DFT results

With PBEsol+DMFT, we obtain for ruthenium at the vanadium position (Ru_{V}) in alpha-copper(II) orthovanadate (P-1) (1 in 4) a largest lasting moment of a d shell in the paramagnet of 0.881 μB and a largest instantaneous moment of a d shell of 1.526 μB.